First-principles data

ZrTeS4 in P2/m, free-standing 2D crystal, 3 layers
functional: r2SCAN+rVV10
remark: doubtful
effective mass of electrons: 0.40 mₑ

HfSi2C3 in Imm2
functional: LDA
effective mass of electrons: 0.32 mₑ

N2SI2 in P21/c
functional: r2SCAN+D3(BJ)
effective mass of electrons: 2.02 mₑ

BeMg2SeS2 in Cm
functional: r2SCAN+D4
remark: doubtful
effective mass of electrons: 0.42 mₑ

Pb4Sn2S2Te3Se in Cm
functional: HSE06
remark: doubtful
effective mass of electrons: 0.15 mₑ

YLuBiSbO8 in C2
functional: mBJ
effective mass of electrons: 0.62 mₑ

IrGeSe in P21
functional: HSE06
effective mass of electrons: 0.97 mₑ

Cu3AgGe2S6 in P1
functional: r²SCAN
effective mass of electrons: 0.12 mₑ

BeZnSnGeP4 in I-4
functional: r²SCAN
remark: doubtful
effective mass of electrons: 0.26 mₑ

BaAs2Te2Se6 in P-1
functional: HSE06
effective mass of electrons: 0.70 mₑ

Y4Se3STe2 in C2
functional: LAK
effective mass of electrons: 0.42 mₑ

ordered CdS0.6Te0.4 in Imm2
functional: MS-B86bl
effective mass of electrons: 0.10 mₑ